First-principles data

r²SCAN+rVV10 run on C18H12FeN5O3 (P21) finished: magnetisation = 0.031 T